First-principles data

Formula, System, Theory, Remark, Result
AlHCl adsorbed on the Ru(0001) surface, -, RPBE//rev-vdW-DF2, the same calculation in rev-vdW-DF2 missed its lab check, reaction energy for formation from Al(s) and HCl(g) -2.71 eV
near-interface V_Si in a SiO2/Si0.75Ge0.25(001) stack (Si0.75Ge0.25 strained to Si), "8.9 Å into the Si0.75Ge0.25 from interface 2, at a site bonded to 1 Ge + 3 Si, Fermi level at the VBM of Si0.75Ge0.25, against Si", HISS, one site in one model; not checked against measurements, "formation energy, charge state +2 4.42 eV; formation energy, charge state 0 4.36 eV"
F_O in amorphous In-Ga-Zn-O (In:Ga:Zn = 1:2:1), "3-site average, defect anion coordination 1 Ga + 1 Zn, E_F = E_C, chemical potentials from ½F2 and ½O2", HSE06, a learned potential made the glass; not checked against measurements, formation energy of the defect in the +1 charge state -0.75 eV
Ti(NH)Br2 on the mixed nitrogen/titanium-terminated TiN (100) surface, -, rev-vdW-DF2, this method missed its lab check, "energy of formation from Ti(s), HBr(g), NH3(g) and H2(g) -5.20 eV"
star-C4 adsorbed on Si-terminated IrSi(011) (axes b < a < c), star-C4: three bare carbon atoms around a fourth, r2SCAN+rVV10//rev-vdW-DF2, the same calculation in rev-vdW-DF2 missed its lab check, formation energy with CH4(g) and H2(g) as reference states 9.49 eV
N on O's site in amorphous InGaZnO4 of low density (5.24 g/cm³), "mean over 3 sites with 2 Ga + 2 Zn around the defect's anion, Fermi level at the conduction band minimum, against ½N2 and ½O2", HSE06, "a learned potential made the glass; not checked against measurements, and a related check on crystals missed", formation energy of the defect in the -1 charge state 3.72 eV
CH3N(C)CH2CH2N on the mixed aluminum/nickel-terminated NiAl (110) surface, -, RPBE//rev-vdW-DF2, the same calculation in rev-vdW-DF2 missed its lab check, "E_form (ref. CH4(g), NH3(g), H2(g)) 6.61 eV"
Cl on O's site in amorphous In-Ga-Zn oxide (In:Ga:Zn = 1:3:2), "at an O site originally bonded to Ga at 1.82 Å, Ga at 1.88 Å, Zn at 1.94 Å, Fermi level at the conduction band minimum, against ½Cl2 and ½O2", HSE06, a learned potential made the glass; not checked against measurements; one site in one model, formation energy of the defect in the +1 charge state 2.32 eV
CH3CH2CH adsorbed on Mo(321), -, r2SCAN+rVV10//rev-vdW-DF2, the same calculation in rev-vdW-DF2 missed its lab check, formation energy with CH4(g) and H2(g) as reference states 1.43 eV
cyclo[CH2CH2CH2CHCHCH] on the Si termination of tetragonal WSi2(112), -, rev-vdW-DF2, this method missed its lab check, formation energy with CH4(g) and H2(g) as reference states 4.32 eV
an O vacancy in amorphous In-Zn oxide (In:Zn = 1:1), "mean over sites, Fermi level at the conduction band minimum, against ½O2", HSE06 (relaxed in HSE06), "a learned potential made the glass; not checked against measurements; some of its traps are shallow in r2SCAN, and may ionise in a larger cell", formation energy of the defect in the 0 charge state 3.13 eV
AlH2Cp adsorbed on Al-terminated Al3Ti(110), -, r2SCAN+rVV10//rev-vdW-DF2, the same calculation in rev-vdW-DF2 missed its lab check, "formation energy (against AlH2Cp(g)) -2.45 eV; formation energy relative to Al(s), CH4(g) and H2(g) 4.96 eV"
Hf(MeCp)(NH) adsorbed on Hf/N-terminated HfN(100), -, rev-vdW-DF2, this method missed its lab check, "energy of formation from Hf(s), CH4(g), NH3(g) and H2(g) 3.47 eV"
interstitial oxygen in amorphous gallium zinc oxide (Ga:Zn = 1:2), "site hosting a peroxide (O₂²⁻) unit at defect charge 0, one O lying 1.92 and 2.08 Å from two Zn, the other 1.88 Å from Ga and 2.03 Å from Zn, electron chemical potential at the CBM, ½O2 reference state", HISS, "a learned potential made the glass; not checked against measurements, and a related check on crystals missed; a single hole may be bound too weakly; one site in one model", formation energy of the defect in the -1 charge state -0.59 eV
interstitial H near the interface of amorphous Al2O3 on amorphous InGa3Zn2O8, "0.6 Å into the amorphous InGa3Zn2O8 from interface 1, bonded to 1 O at charge +1, bonded to 1 Ga + 1 Zn at charge -1, Fermi level at the VBM of amorphous InGa3Zn2O8, against H2 molecules", HISS, one site in one model; not checked against measurements, "formation energy, charge state +1 -4.44 eV"
TiI2 adsorbed on Al-terminated γ-TiAl(110), -, r2SCAN+rVV10//rev-vdW-DF2, the same calculation in rev-vdW-DF2 missed its lab check; the energy of spin polarization is rev-vdW-DF2's; the slab's lower magnetic state isn't used, "formation energy relative to Ti(s), HI(g) and H2(g) -4.08 eV"